Relaxed structures from a DFT study of the aqueous cleavage of the Si-N bond of SiF3-N(SiH3)2 (a cluster model of silicon nitride) by water; 2 further explicit waters

They can include metastable forms and fragments. Learned potentials proposed many of the starting structures.

The products' complex (3 F, 12 H, 1 N, 3 O and 3 Si atoms, singlet), relaxed in B3LYP-D4 in a continuum of water:
22
pbc="F F F"
F -0.512 -1.93 -0.098
Si 0.991 -2.185 0.646
F 2.49 -2.454 1.417
F 0.501 -3.681 1.104
N -0.61 1.028 0.054
Si -2.325 0.447 -0.207
Si -0.345 2.757 0.553
O 0.945 0.322 -2.131
O 0.664 -0.87 1.638
O 1.732 -1.992 -0.845
H -2.36 -0.31 -1.468
H -2.709 -0.334 0.98
H -3.131 1.684 -0.308
H -0.785 3.588 -0.583
H -1.175 2.973 1.755
H 1.097 2.893 0.832
H -0.053 0.832 -0.831
H 1.251 -0.549 -1.781
H -0.151 0.388 0.757
H 1.373 -0.633 2.253
H 2.697 -2.082 -0.822
H 0.417 0.108 -2.916

An intermediate (3 F, 12 H, 1 N, 3 O and 3 Si atoms, singlet), relaxed in B3LYP-D4 in a continuum of water:
22
pbc="F F F"
F 1.108 -2.399 0.425
Si 0.445 -0.935 0.117
F -1.055 -1.669 -0.154
F 1.883 -0.184 0.598
N 0.505 -0.252 -1.475
Si 1.92 0.655 -1.963
Si -0.857 -0.472 -2.553
O 0.773 1.532 3.052
O -0.308 -0.128 1.455
O -2.776 -0.175 2.076
H 1.759 1.001 -3.397
H 3.167 -0.137 -1.835
H 2.077 1.925 -1.213
H -2.114 0.078 -1.992
H -0.564 0.276 -3.801
H -1.074 -1.891 -2.926
H 1.323 2.191 2.596
H 1.375 1.095 3.677
H -1.312 -0.188 1.67
H 0.178 0.534 2.076
H -3.326 0.219 1.378
H -3.125 -1.075 2.189

An intermediate (3 F, 12 H, 1 N, 3 O and 3 Si atoms, singlet), relaxed in B3LYP-D4 in a continuum of water:
22
pbc="F F F"
F 0.103 -0.352 1.345
Si 1.301 -0.081 0.136
F 2.418 -0.704 1.163
F 2.541 0.266 -0.987
N 0.482 -1.128 -0.987
Si 1.131 -1.308 -2.602
Si -0.964 -1.975 -0.489
O -2.058 0.886 2.426
O -0.848 2.846 1.43
O 0.981 1.576 0.274
H 0.215 -2.202 -3.353
H 1.191 -0.024 -3.343
H 2.473 -1.941 -2.623
H -2.086 -1.06 -0.164
H -1.404 -2.824 -1.624
H -0.731 -2.874 0.667
H -1.432 2.1 1.884
H -2.894 0.678 1.978
H -0.468 3.405 2.131
H -0.064 2.337 0.956
H 1.52 2.14 -0.302
H -1.407 0.238 2.084

The reactants' complex (3 F, 12 H, 1 N, 3 O and 3 Si atoms, singlet), relaxed in B3LYP-D4 in a continuum of water:
22
pbc="F F F"
F -2.069 1.005 0.146
Si -1.356 0.683 -1.246
F -2.559 -0.016 -2.052
F -1.121 2.036 -2.045
N -0.069 -0.396 -1.211
Si -0.375 -2.135 -1.073
Si 1.634 0.043 -1.381
O 1.065 0.875 2.556
O -1.124 -0.786 2.4
O 0.391 2.204 0.247
H 0.695 -2.713 -0.229
H -1.698 -2.331 -0.442
H -0.351 -2.782 -2.406
H 1.78 1.301 -2.14
H 2.333 0.106 -0.081
H 2.235 -1.07 -2.162
H 0.309 0.238 2.551
H 1.845 0.335 2.356
H -1.575 -0.953 3.242
H -1.763 -0.278 1.873
H 0.694 1.796 1.094
H 1.079 2.839 0.001

An intermediate (3 F, 12 H, 1 N, 3 O and 3 Si atoms, singlet), relaxed in B3LYP-D4 in a continuum of water:
22
pbc="F F F"
F 2.002 -0.773 -1.526
Si 0.546 -0.113 -1.047
F -0.346 -1.179 -1.98
F 1.282 1.221 -0.349
N 0.296 -0.978 0.488
Si -0.811 -2.309 0.545
Si 1.2 -0.494 1.881
O -1.516 2.202 1.206
O -1.033 0.92 -0.978
O 0.734 0.922 -2.796
H -2.163 -1.934 0.055
H -0.36 -3.491 -0.237
H -0.959 -2.746 1.958
H 1.061 -1.53 2.936
H 0.724 0.788 2.477
H 2.648 -0.334 1.596
H -1.388 3.16 1.107
H -0.866 1.932 1.877
H -1.849 0.456 -1.23
H -1.215 1.439 -0.119
H 0.351 1.816 -2.783
H 1.658 1.025 -3.08

An intermediate (3 F, 12 H, 1 N, 3 O and 3 Si atoms, singlet), relaxed in B3LYP-D4 in a continuum of water:
22
pbc="F F F"
F -0.725 -2.035 0.863
Si -1.207 -0.516 1.188
F -2.687 -0.084 0.653
F -1.832 -0.968 2.668
N -0.525 -0.002 -0.585
Si -0.184 1.774 -0.755
Si -1.505 -0.644 -1.969
O 2.095 -1.066 -0.817
O 2.645 0.026 1.641
O -0.147 0.581 1.83
H -0.21 2.053 -2.211
H 1.153 2.064 -0.213
H -1.262 2.524 -0.085
H -0.579 -0.799 -3.11
H -2.545 0.358 -2.273
H -2.093 -1.94 -1.584
H 3.163 0.843 1.577
H 2.128 -2.033 -0.752
H 1.718 0.322 1.757
H 0.416 -0.466 -0.662
H 2.415 -0.737 0.058
H -0.235 0.743 2.783
